Computed values

r²SCAN predicts that Ba2YPtO6 (Fm-3m) has an average platinum spin moment with its induced spin polarisation included of 0.99 μ_B. r2SCAN+rVV10 shifted to the HSE06 gap gives SrYCuTeSe2 (Cmcm) a n∞ of 2.62, an electronic dielectric constant of 6.86, an index of refraction n for 589 nm light of 2.87, an optical birefringence (λ → ∞) of 0.107, a 589 nm birefringence of 0.146 and a photon energy at which the direct absorption coefficient reaches 1 μm⁻¹ of 2.48 eV. r2SCAN+U+rVV10 gives Cs3Hg2MnCl9 (R-3m) a conduction-band effective mass parallel to the ab plane of 0.30 mₑ and a me*[001] of 1.6 mₑ. r2SCAN+rVV10 predicts that CsTl2CaCl5 (Immm) has a Cs-site Vzz of 3.80 ×10²¹ V/m², an electric field gradient asymmetry η at the cesium nucleus of 0.61, a magnitude of the Cs quadrupole coupling constant of 0.315 MHz, a highest nuclear quadrupole resonance frequency of cesium of 0.065 MHz, a Tl-site Vzz of -7.91 ×10²¹ V/m² and an electric field gradient asymmetry η at the thallium nucleus of 0.61. r2SCAN+U gives paraelectric hexagonal YMnO3 (P6_3/mmc) a conduction-band effective mass parallel to the ab plane of 0.63 mₑ and a me*[001] of 27 mₑ. r2SCAN+rVV10 predicts that NpSe2Br2 (C2/m) has a Np 6d orbital occupancy per atom of 2.2, a Np 5f orbital occupancy per atom of 4.0, a VBM-referenced center of mass of the occupied Np 5f partial DOS of -0.67 eV, a Se 4p orbital occupancy per atom of 4.1, a VBM-referenced center of mass of the occupied Se 4p partial DOS of -2.37 eV and a Br 4p orbital occupancy per atom of 5.2. r²SCAN gives ZrV5Mo6 (Immm) a Drude plasma frequency of 6.42 eV, a Fermi-surface rms average of vF of 5.55 ×10⁵ m/s, a ρ0 × λ of 7.19 ×10⁻¹⁶ Ω m², a smallest intraband plasma frequency of 5.34 eV, a plasma frequency along the direction where it is highest of 7.41 eV and a resistivity–mean free path product along the best axis of 5.60 ×10⁻¹⁶ Ω m². r²SCAN predicts that Sr4MgFe2O6S2 (P-4m2) has a G-modulus of 52.5 GPa, an elastic modulus (E) of 132 GPa, a Poisson coefficient of 0.26, a density of 4.43 g/cm^3, a bulk modulus of 89.1 GPa and a universal anisotropic index of 0.15. r²SCAN gives Hf3Zr2Ge4 (P2_1/c) a Drude plasma frequency of 2.69 eV, a Fermi-surface rms average of vF of 3.07 ×10⁵ m/s, a ρ0 × λ of 22.5 ×10⁻¹⁶ Ω m², a smallest intraband plasma frequency of 2.26 eV, a plasma frequency along the direction where it is highest of 2.97 eV and a resistivity–mean free path product along the best axis of 19.1 ×10⁻¹⁶ Ω m². r²SCAN gives BaPd2As2 (P4/mmm) a G-modulus of 29.2 GPa, an elastic modulus (E) of 76.0 GPa, a Poisson coefficient of 0.30, a density of 7.45 g/cm^3, a bulk modulus of 61.3 GPa and a universal anisotropic index of 0.58. r2SCAN+rVV10 predicts that OsC4O4Cl2 (C2/c) has an average Bader volume of Os of 13.8 Å3, an average Bader volume of C of 9.3 Å3, an average Bader volume of O of 18.3 Å3 and an average Bader volume of Cl of 32.0 Å3. r2SCAN+U gives KMoF4 (P-1) an energy separation to the next valence band of the same spin of 0.11 eV.